When YRhC2 (#38) (+2% uniaxial strain parallel to [010]) is calculated with DFT (r2SCAN), the theoretical band gap is 0.00 eV.